| Crystal | Symmetry | System | Method | Remark | Result | expt. |
|---|---|---|---|---|---|---|
| Ru5Ni | P-6m2 | - | HSE06 | - | lowest zone-center optical phonon frequency (negative if imaginary) 83.57 cm-1 | - |
| BeZn4Se4Te | Cm | - | PBEsol | - | bulk modulus B0 64 GPa | - |
| AlB2-type TiB2 | P6/mmm | - | PBEsol | - | ΔHf -1.1 eV/atom | formation enthalpy -292.9 kJ/mol, or -1.012 eV/atom (298 K) |
| AgInAt4 | I-4 | - | r²SCAN0+SOC | - | theoretical band gap 2.1 eV | - |
| MgZnGe2As4 | I-4 | - | r2SCAN | - | volume per atom 24 A^3/atom | - |
| Mo4IrRh3 | I4/mmm | - | PBEsol | - | average DOS within approximately ±0.4 eV of the Fermi level 0.630 states/eV per atom; polycrystalline shear modulus in the Voigt-Reuss-Hill approximation 170.7 GPa; Young's modulus (Voigt–Reuss–Hill average) 432.4 GPa; highest phonon frequency at q = 0 for the cell used in the calculation 234.1 cm-1; excess enthalpy over a mechanical mixture of P4/mmm MoIr and P4/mmm MoRh -3.341 meV/atom; VRH Poisson's ratio 0.267 | - |
| Ti3Si4C7 | R3m | +1% biaxial strain in the (10-10) plane | r2SCAN | - | lowest zone-center optical phonon frequency (negative if imaginary) 50.15 cm-1; mean electronic dielectric constant ε∞ 11.11; directionally averaged long-wavelength refractive index 3.333 | - |
| Be2Zn3Se4Te | R3m | - | vdW-DF-cx | doubtful: it includes the strain energy of another functional's geometry | ΔHf -0.6 eV/atom | - |